Calculated properties

PET-MAD-S 1.6 (machine-learned potential) predicts that Sn₂CuAu (Imm2) has a cell volume per atom of 21 Å³/atom.

PBE gives the (100) surface of AuBiTe4 (P2/m) (5.9 Å film) (remark: doubtful: it includes the strain energy of another functional's geometry) a γ_surf of 0.3 J m⁻².

LDA predicts that a (001) slab of Al₂Ni (Immm) (film thickness 8.0 Å) (remark: doubtful: it includes the strain energy of another functional's geometry) has a γ_surf of 1.9 J m⁻².

PBE0@PBE predicts that a free-standing 2D crystal of Sb₂Se₃ (Pnma) (1 monolayer) has a calculated E_g (direct) of 1.986 eV. Measurements on bulk Sb2Se3 (orthorhombic, Pnma) find a smallest direct gap of 1.17 eV (298 K).

r2SCAN+rVV10 predicts that Pb₈SeS₃Te₄ (R3̄m) (remark: doubtful: it includes the strain energy of another functional's geometry) has an E_form of -0.6 eV atom⁻¹.

rSCAN gives α-SnO (P4/nmm) a calculated E_g (direct) of 2.276 eV. Experiment gives SnO (P4/nmm) a smallest direct gap of 2.27 eV.

PBE predicts that the Zn_{Al} defect (next to 4 Al, 2 Cu and 6 Ti) in Al₃CuTi₂ (Cm) (5.56% Zn doping) has a unit cell dimension a of 9.068 Å, a b of 3.850 Å, a unit-cell edge length c of 5.631 Å, an average of the 12 shortest interatomic distances from the doping site of 2.792 Å and a relative change in volume per atom of -0.153 %.

PBE predicts that BeGePAs (R3m) has a unit cell dimension a of 3.784 Å, a unit-cell edge length c of 18.34 Å, a mass per unit volume of 4.107 g/cc, a mean NN distance of 2.257 Å and a smallest interatomic separation of 2.188 Å.